Formula  Space group  Theory  γ_surf [J m-2]
Zr2CoCuSn2 (10-12)  P3m1, No. 156  DFT (r2SCAN)  1.6